First-principles data

Crystal	Space group	Case	Functional	Result
ordered KLiS0.5Se0.5	P4mm, no. 99	-	r2SCAN meta-GGA	ΔEf -1.43 eV atom⁻¹
HfInN2	P4/mmm, no. 123	-	PET-OMAD-S (machine-learned potential)	mean atomic volume 12.2 Å³/atom
HfZr2Rh6Ga3	Immm	at 2.5 GPa	r2SCAN meta-GGA	a 4.200 angstrom; unit cell dimension b 6.921 angstrom; unit-cell parameter c 12.59 angstrom; theoretical density 10.78 g/cc; average nearest-neighbor distance 2.711 angstrom; shortest Ga–X distance (X in the first shell) 2.707 angstrom
Mg3Cd5C4	P-43m	-	r2SCAN meta-GGA	computed bandgap 0.00 eV